DFT results

* m-HfO2, Y_Hf–H_i complex, charge -1, spin 1/2, about C1 symmetry, nucleus: Hf with 7 O at 2.04 to 2.26 Å, 5.64 Å from the atom with the most spin: r²SCAN on HSE06 geometries (remark: hardly checked against measurements for such a metal; this charge is never the stable one; the orbital term is left out, and may be large; the isotropic part lacks core polarization) A_iso(¹⁷⁷Hf) 14.8 MHz, dipolar ¹⁷⁷Hf hyperfine coupling constant T (A∥ = a_iso + 2T) -0.39 MHz
* ordered Hf0.5Zr0.5O2 (No. 7), W_Hf–v_Zr complex, polar orthorhombic phase, Hf and Zr in alternate (001) planes, charge -1, spin 1/2, about C1 symmetry, nucleus: Hf with 7 O at 2.01 to 2.29 Å, 2.12 Å from the atom with the most spin: DD-PBE0 on HSE06 geometries (remark: this charge is never the stable one; the isotropic part lacks core polarization) A_iso(¹⁷⁷Hf) -22.0 MHz, dipolar ¹⁷⁷Hf hyperfine coupling constant T (A∥ = a_iso + 2T) -0.67 MHz